First-principles data

compound	case	theory	remark	formation energy (against NH3(g) and H2(g)) [eV]	change in adsorption energy from the clean surface (positive if weaker) [eV]
NH2NH adsorbed on F-precovered Ir(111) with 13.6 F atoms per nm²	lateral cell area: 1.03 nm²	rev-vdW-DF2	this method missed its lab check on clean surfaces	-0.96	-1.30